First-principles data

CoPtPdNi intermetallic (space group Cmmm), +0.5% uniaxial deformation along [001]; SevenNet-l3i5 (machine-learned potential); E(ε) − E(0): 0.180 meV per atom; σ (uniaxial, tension positive): 0.850 GPa
Mn₄Ni₃Pd intermetallic (space group Im3̄m), +3% biaxial strain parallel to (111), zero out-of-plane strain; DFT-LDA (remark: doubtful); E(ε) − E(0): 26.11 meV per atom
ordered Mo₀.₇₅W₀.₂₅S₂, nanosheet, +3.2% in-plane biaxial strain; PET-MAD-S 1.6 (machine-learned potential); E(ε) − E(0): 31.64 meV per atom; average in-plane stress (tensile positive): 4.890 N/m
CaTi4P6O24 (space group R-3), +0.75% uniaxial strain along [0001]; PET-OMAD-S (machine-learned potential); E(ε) − E(0): 0.247 meV per atom; σ (uniaxial, tension positive): 0.776 GPa
ordered Ni₃Ge₀.₅Si₀.₅ (space group P4/mmm), -3% equibiaxial strain in (001); GGA-PBE; E(ε) − E(0): 20.77 meV per atom; avg. in-plane stress (+ = tension): -10.58 GPa
magnesium zinc oxide Mg₅ZnO₆ (space group C2/m), +2.4% biaxial strain parallel to (001), zero out-of-plane strain; rigid-ion Morse (force field); E(ε) − E(0): 12.65 meV per atom; avg. in-plane stress (+ = tension): 8.301 GPa
Zr2TiSSe5 (space group Cm), +2% uniaxial strain along [010], other dimensions held; r2SCAN+D3(BJ); E(ε) − E(0): 3.383 meV per atom; σ (uniaxial, tension positive): 2.353 GPa
rhombohedral BaTiO₃, -3% equibiaxial strain in (0001); GGA-PBEsol (remark: doubtful); E(ε) − E(0): 26.92 meV per atom
indium gallium phosphide In₂GaP₃ (space group P3m1), [11̄00], [112̄0] shear strain component = +1.2%; GGA-PBEsol; E(ε) − E(0): 0.424 meV per atom; τ_shear: 0.476 GPa
Sr₄In₂PN (space group Amm2), uniaxial [100] strain of +2%, laterally clamped; PET-OMAD-S (machine-learned potential); E(ε) − E(0): 2.411 meV per atom; σ (uniaxial, tension positive): 1.302 GPa
SnSi7C8 (space group P3m1), +4.5% shear strain between [0001] and [1-100]; GFN1-xTB (tight binding); E(ε) − E(0): 7.269 meV per atom; τ_shear: 4.502 GPa
bismuth tantalum telluride BiTaTe₄ (space group Pmn2₁), -1.6% equibiaxial strain in (001); PBE+D3(BJ); E(ε) − E(0): 3.857 meV per atom; avg. in-plane stress (+ = tension): -1.324 GPa
CdAs2 (space group I4122), +1% biaxial strain in the (001) plane; GGA-PBEsol; E(ε) − E(0): 0.768 meV per atom; avg. in-plane stress (+ = tension): 0.600 GPa
hafnium titanium nitride Hf₂TiN₃ (space group P3̄m1), -4.5% equibiaxial strain in (0001); CHGNet 0.3.0 (machine-learned potential); E(ε) − E(0): 29.80 meV per atom; avg. in-plane stress (+ = tension): -10.29 GPa
InAl₃P₂As₂ (space group Pm), +2.4% equibiaxial strain in (001); GFN1-xTB (tight binding); E(ε) − E(0): 9.022 meV per atom; avg. in-plane stress (+ = tension): 2.613 GPa
Cu₄NH (space group P4̄3m), +1.2% equibiaxial strain in (001); PET-OMat-S (machine-learned potential); E(ε) − E(0): 0.213 meV per atom; avg. in-plane stress (+ = tension): 0.318 GPa
CdIn2SnSb4 (space group Cm), +1.5% biaxial strain in the (001) plane; GGA-PBEsol; E(ε) − E(0): 3.027 meV per atom; avg. in-plane stress (+ = tension): 0.945 GPa
InGa3P4 (space group Cm), +3.6% biaxial strain in the (100) plane, other dimensions held; GGA-PBEsol; E(ε) − E(0): 30.09 meV per atom; avg. in-plane stress (+ = tension): 5.929 GPa
Mg2LaTe3F (space group P-6m2), +1.6% biaxial strain in the (0001) plane; PET-MAD-S 1.6 (machine-learned potential); E(ε) − E(0): 5.472 meV per atom; avg. in-plane stress (+ = tension): 2.089 GPa
magnesium tin nitride MgSnN₂ (space group R3m), +2% equibiaxial strain in (112̄0); PET-MAD-S 1.6 (machine-learned potential); E(ε) − E(0): 8.600 meV per atom; avg. in-plane stress (+ = tension): 4.897 GPa
Mn3OF5 (space group P-1), +3% biaxial strain in the (001) plane; CHGNet 0.3.0 (machine-learned potential) (remark: not the ground state); E(ε) − E(0): 5.756 meV per atom; avg. in-plane stress (+ = tension): 2.169 GPa
ZrAsBr, nanosheet, in-plane uniaxial ε = +1.2%, ⊥ shortest lattice translation; GGA-PBEsol; E(ε) − E(0): 0.815 meV per atom; uniaxial stress (tension positive): 0.618 N/m
AlF3 (space group Pm-3m), +1.5% biaxial strain in the (111) plane; GGA-PBEsol; E(ε) − E(0): 2.830 meV per atom; avg. in-plane stress (+ = tension): 3.017 GPa
Ti2CoCu (space group P4/mmm), +0.5% biaxial strain in the (100) plane; EAM (force field); E(ε) − E(0): 0.092 meV per atom; avg. in-plane stress (+ = tension): 0.214 GPa